BaLaBi (space group #139) was studied in r²SCAN, where its mean imaginary relative permittivity ε″ due to interband transitions in the 800–2500 nm range equals 11.3, its mean absorption cross section per unit volume of a small sphere in water at wavelengths from 700 to 1350 nm equals 9.11 μm² per μm³ and its mean absorption cross section per unit volume of a small sphere in water at wavelengths from 400 to 700 nm equals 14.5 μm² per μm³. Within r²SCAN, Y2PtGe (space group #38) is found to have a mean imaginary relative permittivity ε″ due to interband transitions in the 800–2500 nm range of 22.7, a mean absorption cross section per unit volume of a small sphere in water at wavelengths from 700 to 1350 nm of 5.7 μm² per μm³ and a mean absorption cross section per unit volume of a small sphere in water at wavelengths from 400 to 700 nm of 17.9 μm² per μm³. Within r²SCAN, Zr2TaC3 (space group Immm) is found to have a mean imaginary relative permittivity ε″ due to interband transitions in the 800–2500 nm range of 7.9, a mean absorption cross section per unit volume of a small sphere in water at wavelengths from 700 to 1350 nm of 14.0 μm² per μm³ and a mean absorption cross section per unit volume of a small sphere in water at wavelengths from 400 to 700 nm of 10.7 μm² per μm³. HfCo2Si2 (space group #139) was studied in r²SCAN, where its mean imaginary relative permittivity ε″ due to interband transitions in the 800–2500 nm range equals 28.1, its mean absorption cross section per unit volume of a small sphere in water at wavelengths from 700 to 1350 nm equals 6.3 μm² per μm³ and its mean absorption cross section per unit volume of a small sphere in water at wavelengths from 400 to 700 nm equals 16.9 μm² per μm³. SmIrSb (space group #62) was studied in r²SCAN, where its mean imaginary relative permittivity ε″ due to interband transitions in the 800–2500 nm range equals 21.7, its mean absorption cross section per unit volume of a small sphere in water at wavelengths from 700 to 1350 nm equals 7.4 μm² per μm³ and its mean absorption cross section per unit volume of a small sphere in water at wavelengths from 400 to 700 nm equals 14.6 μm² per μm³. Y3Cu2In3 (space group P-62m) was studied in r2SCAN+rVV10, where its mean imaginary relative permittivity ε″ due to interband transitions in the 800–2500 nm range equals 26.9, its mean absorption cross section per unit volume of a small sphere in water at wavelengths from 700 to 1350 nm equals 4.8 μm² per μm³ and its mean absorption cross section per unit volume of a small sphere in water at wavelengths from 400 to 700 nm equals 19.5 μm² per μm³. GeTe2 (space group #164) was studied in r²SCAN, where its mean imaginary relative permittivity ε″ due to interband transitions in the 800–2500 nm range equals 55.2, its mean absorption cross section per unit volume of a small sphere in water at wavelengths from 700 to 1350 nm equals 1.2 μm² per μm³ and its mean absorption cross section per unit volume of a small sphere in water at wavelengths from 400 to 700 nm equals 13.6 μm² per μm³. CuV2Te4 (space group #12) was studied in r²SCAN, where its mean imaginary relative permittivity ε″ due to interband transitions in the 800–2500 nm range equals 17.9, its mean absorption cross section per unit volume of a small sphere in water at wavelengths from 700 to 1350 nm equals 7.0 μm² per μm³ and its mean absorption cross section per unit volume of a small sphere in water at wavelengths from 400 to 700 nm equals 14.2 μm² per μm³. Hf8ON2 (space group #12) was studied in r²SCAN, where its mean imaginary relative permittivity ε″ due to interband transitions in the 800–2500 nm range equals 29.4, its mean absorption cross section per unit volume of a small sphere in water at wavelengths from 700 to 1350 nm equals 6.1 μm² per μm³ and its mean absorption cross section per unit volume of a small sphere in water at wavelengths from 400 to 700 nm equals 15.6 μm² per μm³. Ni3InGe2 (space group P6/mmm) was studied in r²SCAN, where its mean imaginary relative permittivity ε″ due to interband transitions in the 800–2500 nm range equals 35.4, its mean absorption cross section per unit volume of a small sphere in water at wavelengths from 700 to 1350 nm equals 4.5 μm² per μm³ and its mean absorption cross section per unit volume of a small sphere in water at wavelengths from 400 to 700 nm equals 21.6 μm² per μm³. Within r²SCAN, TaGe (space group Pnma) is found to have a mean imaginary relative permittivity ε″ due to interband transitions in the 800–2500 nm range of 29.9, a mean absorption cross section per unit volume of a small sphere in water at wavelengths from 700 to 1350 nm of 5.9 μm² per μm³ and a mean absorption cross section per unit volume of a small sphere in water at wavelengths from 400 to 700 nm of 11.5 μm² per μm³. Y4C5 (space group Pbam) was studied in r²SCAN, where its mean imaginary relative permittivity ε″ due to interband transitions in the 800–2500 nm range equals 11.0, its mean absorption cross section per unit volume of a small sphere in water at wavelengths from 700 to 1350 nm equals 12.5 μm² per μm³ and its mean absorption cross section per unit volume of a small sphere in water at wavelengths from 400 to 700 nm equals 21.3 μm² per μm³.